Simulation summary

Formula	Case	Method	Remark	Reaction threshold energy from thermochemistry at 0 K [eV]
gas-phase ion-pair formation e⁻ + SiF2(OMe) → SiF2⁻ + OCH3⁺ (rearranged) + e⁻	-	ωB97M-V//ωB97X-D3(BJ)	not checked against measurements	9.58
gas-phase electron-impact dissociative ionization RuH(CO) + e⁻ → CO⁺ + RuH + 2e⁻	-	r²SCAN-D4//ωB97X-D3(BJ)	not checked against measurements	16.39
reaction AlH(SH)(g) + e⁻ → AlH(g) + SH⁻(g)	-	CCSD(T)//ωB97X-D3(BJ)	not checked against measurements	0.34
the gas-phase dissociative ionization e⁻ + tBuCl → tBu⁺ + Cl + 2 e⁻	parent molecule: tert-butyl chloride	ωB97M-V//ωB97X-D3(BJ)	-	10.22
the gas-phase ion-pair formation e⁻ + AcOMe → CH3OC(O)CH2⁺ (rearranged) + H⁻ + e⁻	parent molecule: methyl acetate	ωB97M-V//ωB97X-D3(BJ)	not checked against measurements	11.80
the gas-phase ion-pair formation e⁻ + SnBr2I → SnBr2⁺ + I⁻ + e⁻	-	PBE0-D3(BJ)//ωB97X-D3(BJ)	not checked against measurements	7.41
loss of F⁻ from BOF on gas-phase electron attachment to leave neutral BO	-	CCSD(T)//ωB97X-D3(BJ)	not checked against measurements	3.50
reaction SiFBr2(g) + e⁻ → SiFBr⁺(g) + Br⁻(g) + e⁻	-	ωB97M-V//ωB97X-D3(BJ)	not checked against measurements	8.52
loss of Cl⁻ from AlCl(SH) on gas-phase electron attachment to leave neutral Al(SH)	-	ωB97M-V//ωB97X-D3(BJ)	not checked against measurements	-0.42
gas-phase reaction e + SiF2(SH) → SiF(SH) + F⁺ + 2e	-	r²SCAN-D4//ωB97X-D3(BJ)	not checked against measurements	22.39
reaction FeF2(CO)(g) + e⁻ → FeF(CO)⁺(g) + F⁻(g) + e⁻	-	B2GP-PLYP-D3(BJ)//ωB97X-D3(BJ)	not checked against measurements	9.41
the gas-phase ion-pair formation e⁻ + ZrCp2Cl2 → ZrCp2Cl⁺ + Cl⁻ + e⁻	-	PBE0-D3(BJ)//ωB97X-D3(BJ)	not checked against measurements	6.88
the gas-phase dissociative ionization e⁻ + AlH2(OH2) → AlH2 + H2O⁺ + 2 e⁻	-	PBE0-D3(BJ)//ωB97X-D3(BJ)	not checked against measurements	13.03
gas-phase dissociative ionization e⁻ + TeCl(NEtMe) → Te(NEtMe) + Cl⁺ + 2 e⁻	-	r²SCAN-D4//ωB97X-D3(BJ)	not checked against measurements	15.75
the gas-phase dissociative ionization e⁻ + Se(CF3) → Se + CF3⁺ + 2 e⁻	-	B2GP-PLYP-D3(BJ)//ωB97X-D3(BJ)	not checked against measurements	11.59
gas-phase dissociative electron attachment e⁻ + Ta(CH2Ph)Cl4 → TaCl4 + CH2Ph⁻	-	r²SCAN-D4//ωB97X-D3(BJ)	not checked against measurements	1.10